La4NiRu2 [No. 43]; r2SCAN; formation energy -0.22 eV per atom
CrNiGe [No. 189]; r2SCAN; formation energy -0.22 eV per atom
C13H12N4O7 [No. 2]; r²SCAN+rVV10; formation energy -0.28 eV per atom
Ga27As25N2 [P1]; r2SCAN; formation energy -0.41 eV per atom
CaPt2Al [No. 59]; r2SCAN; formation energy -1.00 eV per atom
K6Br2Cl3F [No. 12]; r²SCAN+rVV10; formation energy -2.25 eV per atom
Ba2Au4GaGe3 [No. 115]; r2SCAN; formation energy -0.56 eV per atom
CH3NH3AsO2·H2O [No. 4]; r²SCAN+rVV10; formation energy -0.71 eV per atom
CaNiCuAl [No. 160]; r2SCAN; formation energy -0.32 eV per atom
Cs2Li2NpTe4 [C2/m]; r²SCAN+rVV10; formation energy -1.29 eV per atom
NiRu2 [C2/c]; r2SCAN; formation energy 0.07 eV per atom
Sn3AsP2 [No. 139]; r2SCAN; formation energy -0.01 eV per atom
Zr3Ti2Co4 [No. 12]; r2SCAN; formation energy -0.16 eV per atom
MgInGa4 [No. 71]; r2SCAN; formation energy 0.00 eV per atom
CrCo3Ni12 [No. 123]; r2SCAN; formation energy 0.02 eV per atom
CeAg2HgCl8 [No. 10]; r²SCAN+rVV10; formation energy -1.37 eV per atom
Ag3Ga2Al [No. 59]; r2SCAN; formation energy 0.01 eV per atom
ScHfAu2Ga2 [No. 187]; r2SCAN; formation energy -0.67 eV per atom
Sr3AsI3 [No. 11]; r²SCAN+rVV10; formation energy -1.82 eV per atom
LaAg5Cl8 [No. 82]; r2SCAN; formation energy -1.22 eV per atom
Cs3MoBr6 [No. 14]; r²SCAN+U+rVV10; formation energy -1.60 eV per atom
NiIr2Cu [No. 12]; r2SCAN; formation energy 0.05 eV per atom
RbLi2(OH)3 [P21/m]; r2SCAN; formation energy -1.59 eV per atom
Y4Co2Sn5 [No. 12]; r2SCAN; formation energy -0.61 eV per atom